DFT results

an SnS-type monolayer of SnSiTe2 (Si and Te above, Sn and Te below), in a form with the polar displacement along the diagonal, on its own relaxed lattice by GGA-PBEsol (remark: not checked against measurements) → E_tot w.r.t. the polar form 13.13 meV per 4-atom cell
single layer of SnS-type SnSiSeTe with Si and Se in the upper sublayer and Sn and Te in the lower sublayer, in a form with no polar shift, on the polar form's lattice by HSE06 on r²SCAN+rVV10 geometries (remark: not checked against measurements) → E_tot w.r.t. the polar form 928.56 meV per 4-atom cell